DFT results

AgMg3Zn2 intermetallic in Amm2, orthorhombic by DFT-r2SCAN (remark: without LO-TO splitting) => highest Γ-point phonon frequency 301 cm^-1
lithium hafnium tungsten oxide (Li2HfWO6) in R-3, rhombohedral by PET-OMAD-S (machine-learned potential) => bulk modulus K 137 GPa